Simulation summary

Formula  Space group  Case  measured  Functional  Remark  Result
In3Pd4Co  P2/m, monoclinic  +0.8% equibiaxial strain in (001)  -  GGA-PBEsol  -  density of states N(E) averaged over approximately E_F ± 0.4 eV 0.630 states/eV per atom; maximum atom-resolved spin moment 1.210 μB; strain energy per atom 0.820 meV atom⁻¹; average of the two in-plane principal stresses (tension taken as positive) 1.039 GPa
GaIn5Se6  Cm, monoclinic  +1% equibiaxial strain in (001)  -  HSE06+D3  -  volume 30 Å³ per atom
ScO2  P42/mnm  -  -  r²SCAN  -  density of states N(E) averaged over approximately E_F ± 0.2 eV 1.306 states/eV per atom; relative energy E_rel (reference: C2/m structure) 474.8 meV atom⁻¹
Pb2InPd2RuMg3  Amm2, orthorhombic  -  -  GGA-PBEsol  -  volume 19 Å³ per atom
TaWO5  C2/c  on the lattice of VWO5  -  HISS  -  calculated electronic band gap 0.0 eV
TaMoNiAl  F-43m  +0.75% uniaxial strain along [001]  -  GGA-PBEsol  -  volume 14 Å³ per atom
AgLi3H4Se4  P2, monoclinic  -  -  GGA-PBEsol  -  transverse acoustic velocity v_T in polycrystalline form 1.256 km/s; θ_D^el 161.5 K
D019 Co3W  -  without spin polarization  -  GGA-PBEsol  -  density of states N(E) averaged over approximately E_F ± 0.2 eV 1.010 states/eV per atom; energy relative to the ferromagnetically initialized state 3.39 meV per Co atom
Ni7PtCoFe3  Pmmm, orthorhombic  +0.5% equibiaxial strain in (001)  -  HSE06  -  calculated electronic band gap 0.0 eV
RhZnTe  F-43m, cubic  +2.4% equibiaxial strain in (110)  -  GGA-PBEsol  -  volume 19 Å³ per atom
PtSn2HfS8  P3m1, trigonal  +3.6% equibiaxial strain in (0001), other strain components zero  -  GW (G₀W₀@HSE06)  -  calculated electronic band gap 1.6 eV
AlAuMg2Te4  I-42m, tetragonal  -  -  MACE-MPA-0 (machine-learned potential)  without LO-TO splitting  highest phonon wavenumber at q = 0 (without LO–TO splitting) 273 cm-1
PbBiTe3  P21/m  on the lattice of GeBiTe3  -  LDA  -  density of states N(E) averaged over approximately E_F ± 0.2 eV 0.495 states/eV per atom
Sn7S2SeTe4  R3m  -  -  r²SCAN  doubtful: the gap is so narrow that the bands may be inverted  directionally averaged hole effective mass (harmonic mean) 0.957 mₑ
UO3 (uranium trioxide)  P212121, orthorhombic  -  UO3 (phase not stated): band gap = 2.3 eV  SOGGA11-X  -  calculated electronic band gap 6.2 eV
Co2In3MnS8  R-3m  -  -  r²SCAN  -  reflectance at 589 nm 20.83 %; refractive index at 589 nm 2.573; absorption index k at 589 nm 0.483; refractive index at 193 nm 2.199; absorption index k at 193 nm 1.724
MoGeO4  P-421m, tetragonal  -  -  GGA-PBEsol  -  magnetization M 0.2 μB per atom
Ru2FeCrTa2  C2/m, monoclinic  ε_[100] = +3%, uniaxial  -  GGA-PBEsol  -  volume 14 Å³ per atom
C6Cl4S4  P21/c, monoclinic  ε_[001] = -1.2%, uniaxial  -  r2SCAN+D3(BJ)  -  a-axis lattice constant 9.112 Å; lattice parameter b 3.816 Å; cell parameter along the c axis 16.16 Å; theoretical density 2.041 g cm⁻³; mean nearest-neighbor separation 1.561 Å; d_min(S–first shell) 1.744 Å
AgRu4Ir  P3m1, trigonal  -  -  optB86b-vdW  -  density of states N(E) averaged over approximately E_F ± 0.2 eV 0.906 states/eV per atom
Cu2ScHfSi2  P21/m, monoclinic  -2.4% equibiaxial strain in (100)  -  r²SCAN  doubtful  strain energy per atom 17.80 meV atom⁻¹
HfMnCu2S4  I-42m, tetragonal  -1% equibiaxial strain in (010)  -  HSE06  -  conduction-band effective mass 0.91 mₑ
Ga2MoNb2  P4/mbm, tetragonal  -  -  mBEEF  -  density of states N(E) averaged over approximately E_F ± 0.2 eV 0.351 states/eV per atom
Au7Si  Fm-3m, cubic  -  -  r²SCAN  -  density of states N(E) averaged over approximately E_F ± 0.2 eV 0.265 states/eV per atom